Simulation summary

[PET-OMat-S (machine-learned potential)] Ni4CoFe (110) (Pmm2, No. 25), 4.0 Å slab: surface energy = 2.01 J/m2
[PET-OMAD-S (machine-learned potential)] Pt4YSr4 (C2/m, No. 12) (remark: doubtful: it relaxed to a cell whose proportions differ from the given one's by over 8%): volume = 26.4 Å³/atom
[HSEsol] CuNiSc (100) (Cmcm, No. 63), 7.9 Å slab: density of states within about 0.2 eV of the Fermi level = 0.429 states/eV per atom
[r²SCAN+D3(BJ)] plutonium triiodide (PuI3) (Cmcm, No. 63) (remark: doubtful): density of states within about 0.4 eV of the Fermi level = 0.627 states/eV per atom, spin polarisation near the Fermi level = 99.88 %
[optB88-vdW] K2Li3AgV2O8 (P-4) (remark: doubtful: it includes the strain energy of another functional's geometry): energy of mixing from KAg2VO4 and KLi2VO4 in the I-42m structure = -4.016 meV/atom
[HSE] Al2CrNb3C2 (P3m1, No. 156): density of states within about 0.4 eV of the Fermi level = 0.306 states/eV per atom
[HSE06+D3(BJ)] Hf2ZrTiS8 (P3m1), neutral Hf vacancy (site 1 of 2), 36-atom cell, from the pure elements (remark: doubtful: it includes the strain energy of another functional's geometry): formation energy = 7.98 eV
[r²SCAN] scheelite-type zirconium silicate, palladium substitutional on zirconium, 1/4 substitution: calculated widest gap near the Fermi level = 2.885 eV, calculated gap between filled and empty levels = 1.280 eV [lab value: undoped ZrSiO4 (amorphous): band gap = 6.0 eV]
[vdW-DF3-opt2] SnNi3 (10-10) (P6_3/mmc, No. 194), 9.1 Å slab: work function = 4.67 eV
[r²SCAN] MgLaCu2 (P63/mmc), (10-10) surface, 11.9 Å film: mean distance to the nearest neighbour = 2.690 Å, distance between the film's outermost nuclei = 10.04 Å, shortest distance between two atoms = 2.510 Å
[GGA-PBEsol] Pd4Cu5 (I4/mmm), (100) surface, 8.0 Å film: work function = 4.72 eV
[GGA-PBEsol] YLaGeSe (R3m, No. 160), neutral germanium antisite on the selenium site, vs. pure elements, 28 atoms/cell: formation energy = 2.89 eV
[r²SCAN+D3(BJ)] Al3ZnSr2 (010) (Cm, No. 8), 11.7 Å slab: surface energy = 1.05 J/m2
[EAM (force field)] AlAgZr2 (I4/mmm, No. 139): volume = 20.6 Å³/atom
[HSE06+D3(BJ)] Hf3Se4Te2 (C2/m), neutral Hf vacancy (next to 6 Se), 27-atom cell, from the pure elements (remark: doubtful: it includes the strain energy of another functional's geometry): formation energy = 7.87 eV
[TASK] ZnPS3, cadmium substitutional on zinc in a sheet, 1/6 substitution: electron affinity = 2.86 eV
[r²SCAN+D3(BJ)] ZrHf3S2Se6 (P3m1, No. 156): calculated widest gap near the Fermi level = 0.627 eV, calculated gap between filled and empty levels = 0.627 eV
[r²SCAN] SnGeTe2 (Pm, No. 6), neutral tellurium monovacancy (site 4 of 4), vs. pure elements, 32 atoms/cell (remark: doubtful): formation energy = 2.13 eV
[r²SCAN] PdPtCo2 (110) (P4/mmm, No. 123), 3.7 Å slab: mean distance to the nearest neighbour = 2.525 Å, distance between the film's outermost nuclei = 1.944 Å, shortest distance between two atoms = 2.467 Å
[r²SCAN] Sn3Ru2Ti3 (10-10) (P-62m, No. 189), 6.3 Å slab: density of states within about 0.2 eV of the Fermi level = 0.826 states/eV per atom
[r²SCAN] Ir4Ru (110) (I4/m, No. 87), 17.1 Å slab: mean distance to the nearest neighbour = 2.643 Å, distance between the film's outermost nuclei = 15.93 Å, shortest distance between two atoms = 2.564 Å
[PBEsol+DMFT] nickel metasilicate (NiSiO3) (C2/c, No. 15), (001) surface, 9.7 Å slab (remark: doubtful: the cells may differ in a second way, such as a distortion that only some of them made, so their differences needn't come from the stated change): calculated band gap = 5.25 eV
[BLYP] Ni2ZrSi2 (I4/mmm, No. 139), copper substitutional on nickel, 1/10 substitution (remark: doubtful: it includes the strain energy of another functional's geometry): substitution energy = 0.78 eV
[BLYP] AgNa4Cl5 (11-20) (R-3m, No. 166), 4.0 Å slab: ionization potential = 5.32 eV
[r²SCAN+rVV10] WNbTe4 (Cm, No. 8): density of states within about 0.2 eV of the Fermi level = 0.473 states/eV per atom
[r²SCAN] LaAcRb2S4 (P2/m, No. 10), antimony substitutional on sulfur (next to 2 Ac, 1 La and 3 Rb), 1/16 substitution (remark: doubtful): largest spin moment on one atom = 0.543 μB
[HSE] Al3ZnCo2 (101) (P4/mmm, No. 123), 8.2 Å slab (remark: doubtful): work function = 4.10 eV
[HSE] Zn3HgBe2S6 (100) (C2, No. 5), 11.1 Å slab: calculated band gap = 3.32 eV
[r²SCAN] Sn2IrRhCa (P4/nmm, No. 129): lattice constant a = 4.460 Å, lattice constant c = 10.82 Å
[r²SCAN] Sr4Bi2Sb (I-42d), Sn substituting for Sb, 1 in 4: substitution energy = 1.45 eV
[GGA-PBEsol] Ge2Si7C3 (Cm, No. 8): volume = 14.9 Å³/atom
[BEEF-vdW] Al6Pt2FeMn3 (I4mm, No. 107) (remark: doubtful: it includes the strain energy of another functional's geometry): energy of mixing from Fe2PtAl3 and Mn2PtAl3 in the P4/mmm structure = 3.150 meV/atom